Calculated properties

A (10-10)-oriented surface of hexagonal BaBr2 (film thickness 7.3 Å) was studied in r2SCAN meta-GGA, where its surface energy equals 0.26 J m-2.
Within DFT (PBEsol), orthorhombic U3Ga5 (Cmmm) is found to have a formation energy from the elements of -0.18 eV atom⁻¹.
A neutral N vacancy (VN) (site 1 of 6) in trigonal TiTa3W2N6 (P3m1) (48 atoms per supercell, pure elements as reference) was studied in DFT (PBEsol), where its defect formation energy equals 4.39 eV.
A (11-20)-oriented surface of rhombohedral V2Ru3Ge2 (R3m) (film thickness 10.4 Å) was studied in HSE06 hybrid DFT (remark: doubtful: it includes the strain energy of another functional's geometry), where its surface energy equals 2.46 J m-2.
Within DFT (PBEsol), a (11-20)-oriented surface of rhombohedral Na4AgCl5 (R-3m) (film thickness 4.0 Å) is found to have a mean nearest-neighbour (NN) spacing of 2.599 Å, a height difference between the highest and lowest nuclei in the film of 2.469 Å and a separation of the closest pair of atoms of 2.516 Å.
Bi substituting for Sn (BiSn) in kesterite Cu2ZnSnSe4 (I-4) (1-in-4 replacement) was studied in HSE06 hybrid DFT (remark: doubtful: it includes the strain energy of another functional's geometry), where its substitution energy E_sub equals 1.42 eV.
Within r2SCAN meta-GGA, monoclinic BiSb3Se6 (P2_1/m) is found to have a formation energy from the elements of -0.30 eV atom⁻¹.
A (010)-oriented surface of orthorhombic Pd3NiZn2 (Cmmm) (film thickness 19.0 Å) was studied in r2SCAN meta-GGA (remark: doubtful), where its electron spin polarization in an energy window around EF equals -41.60 %.
Within r2SCAN meta-GGA, Ni substituting for Pt (NiPt) in hexagonal MnPtGe (P-6m2) (1-in-12 replacement) is found to have a N(E) within ~0.4 eV of EF of 0.377 states/eV per atom, an electron spin polarization in an energy window around EF of -25.96 %, a net spin magnetization integrated over the cell of 46.88 μ_B and a maximum local spin moment of 4.130 μ_B.
A neutral Hf-on-Fe antisite defect (HfFe) in rhombohedral Hf2MoFe3 (R-3m) (24 atoms per supercell, pure elements as reference) was studied in PET-OMat-S (machine-learned potential) (remark: not the ground state), where its defect formation energy equals 1.33 eV.
Within DFT (PBEsol), a neutral La vacancy (VLa) (next to 4 La and 12 Ni) in monoclinic La3Ni8Au (Cm) (periodic cell with 36 atoms) is found to have a N(E) within ~0.4 eV of EF of 0.866 states/eV per atom.
Within TPSS, InAlGa4PAs5 (Cm) is found to have an electron band mass of 0.05 m_0.
A (010)-oriented surface of monoclinic HfSnSe2Te2 (C2/m) (film thickness 7.7 Å) was studied in DFT-LDA, where its ionization potential (IP) equals 5.38 eV.
Within r²SCAN+D3(BJ), a neutral S vacancy (Vac(S)) in rhombohedral V2CS (R-3m) (periodic cell with 28 atoms) is found to have a N(E) within ~0.4 eV of EF of 0.691 states/eV per atom.
A (11-20) film of YPd2Sb (about 11 Å thick (on the ordered crystal's own axes)) was studied in HSE06 hybrid DFT (remark: doubtful: this k-mesh is coarse for a metal), where its WF equals 3.98 eV.
Mn substituting for Fe in FeAl3Si2 (Pbcn) (1 in 4) was studied in MS-B86bl, where its N(E) within ~0.4 eV of EF equals 0.293 states/eV per atom.
Within r2SCAN meta-GGA, the (110) surface of Hf2CuGa (Fm-3m) (6.9 Å film) is found to have a WF of 4.31 eV.
Within DFT (PBEsol), Ca substituting for Li (CaLi) in cubic LiTiIrSi (F-43m) (1-in-16 replacement) is found to have a substitution energy E_sub of 2.78 eV.
Within r²SCAN-L, Te substituting for Ta in NiTa2O6 (P42/mnm) (1 in 8) (remark: doubtful: it includes the strain energy of another functional's geometry) is found to have a substitution energy E_sub of 7.86 eV.
Within HISS, Zn substituting for Au (ZnAu) (site 1 of 3) in tetragonal La2Au4Al3Si (P-4m2) (1-in-16 replacement) is found to have a N(E) within ~0.4 eV of EF of 0.360 states/eV per atom.
Within vdW-DF2, the (010) surface of TiCoNi2Al2 (Cmmm) (12.4 Å film) is found to have a N(E) within ~0.2 eV of EF of 0.489 states/eV per atom.
CoAg2Al2 (I4mm) was studied in optB88-vdW, where its net magnetization equals 0.09 μB per atom.
Within MS0, Ge substituting for As (GeAs) in tetragonal InAsS4 (I-4) (1-in-5 replacement) is found to have a net spin magnetization integrated over the cell of 0.997 μ_B and a maximum local spin moment of 0.111 μ_B.
Within PET-OMat-S (machine-learned potential), monoclinic Ba2InTe4 (P2_1/m) is found to have a Hill shear modulus of 12.72 GPa, a Hill Young's modulus EH of 32.22 GPa, a ν_VRH of 0.266, a polycrystalline P-wave velocity of 2.719 km s⁻¹, a speed of sound (shear waves, polycrystal) of 1.534 km s⁻¹ and a Debye temperature (elastic) of 149.2 K.